First-principles data

Compound & Symmetry & Theory & Result \\
\hline
RbKB2Br8 & #148 & r2SCAN+rVV10 & mh* (ab plane) 5.9 m₀; c-axis hole mass mh,c 3.5 m₀ \\
Sr6CrN5 & #193 & DFT-r2SCAN & mh* (ab plane) 39 m₀; c-axis hole mass mh,c 34 m₀ \\
TbHI2 & #160 & r2SCAN+rVV10 & mh* (ab plane) 1.3 m₀; c-axis hole mass mh,c 0.79 m₀ \\
beta-TcCl3 & - & r2SCAN+rVV10 & hole effective mass along the b axis 4.6 m₀; hole effective mass along the a axis 9.2 m₀ \\
C6H14Mn2N2O10P2 & #14 & r2SCAN+rVV10 & hole effective mass along the a axis 10 m₀ \\
Mg5SnO4(BO3)2 & #12 & DFT-r2SCAN & hole effective mass along the a axis 9.8 m₀; out-of-plane hole effective mass (⊥ ab) 40 m₀; hole effective mass along the b axis 42 m₀ \\
LiAgSe & Pmn21 & DFT-r2SCAN & hole effective mass along the a axis 0.16 m₀; hole effective mass along the b axis 0.60 m₀; c-axis hole mass mh,c 2.2 m₀ \\
CaSb3O(PO4)3 & #11 & DFT-r2SCAN & hole effective mass along the b axis 1.3 m₀ \\
TlSnCl3 & #63 & r2SCAN+rVV10 & c-axis hole mass mh,c 0.36 m₀; hole effective mass along the a axis 0.84 m₀; hole effective mass along the b axis 1.6 m₀ \\
PbVO2(SeO3)F & #61 & DFT-r2SCAN & hole effective mass along the b axis 3.5 m₀; c-axis hole mass mh,c 4.0 m₀; hole effective mass along the a axis 5.1 m₀ \\
Al2P2Se6 & #146 & r2SCAN+rVV10 & mh* (ab plane) 0.45 m₀; c-axis hole mass mh,c 7.1 m₀ \\
Li2SrGeO2S2 & #5 & DFT-r2SCAN & hole effective mass at 13° from [101] 4.0 m₀; hole effective mass at 8° from [10−1] 5.8 m₀; hole effective mass along the b axis 7.5 m₀ \\
RbNdW2O8 & #15 & DFT-r2SCAN & c-axis hole mass mh,c 3.0 m₀; hole effective mass perpendicular to the bc plane 7.5 m₀; hole effective mass along the b axis 32 m₀ \\
Na2Cr2HfS6 & #12 & DFT-r2SCAN & hole effective mass along the a axis 0.58 m₀; hole effective mass along the b axis 2.5 m₀; out-of-plane hole effective mass (⊥ ab) 44 m₀ \\
CaFe5O7 & #11 & r2SCAN+U & c-axis hole mass mh,c 2.3 m₀ \\
Ba3PtAl10O20 & #12 & DFT-r2SCAN & c-axis hole mass mh,c 1.1 m₀; hole effective mass perpendicular to the bc plane 30 m₀ \\
ScAgPo2 & #164 & r2SCAN+rVV10 & mh* (ab plane) 0.15 m₀; c-axis hole mass mh,c 0.63 m₀ \\
Li2AgCl3 & Fdd2 & DFT-r2SCAN & c-axis hole mass mh,c 6.8 m₀; hole effective mass along the a axis 8.6 m₀ \\
C24H34N2O12 & #2 & r2SCAN+rVV10 & hole effective mass along the b axis 3.3 m₀ \\
C34H22N4O8 & P-1 & r2SCAN+rVV10 & hole effective mass mh* at 12° from [100] 7.0 m₀; effective mass of holes at 4° to the b-axis 33 m₀ \\
Na4Ni3Sb2O10 & #12 & r2SCAN+U & hole effective mass along the b axis 36 m₀ \\
Zn4MnTe4Se & #82 & r2SCAN+rVV10 & mh* (ab plane) 0.84 m₀; c-axis hole mass mh,c 0.73 m₀ \\
PbInNpCl6 & P-31c & r2SCAN+rVV10 & mh* (ab plane) 25 m₀; c-axis hole mass mh,c 26 m₀ \\
CsHS3 & #4 & r2SCAN+rVV10 & hole effective mass along the a axis 1.2 m₀; hole effective mass along the b axis 8.1 m₀ \\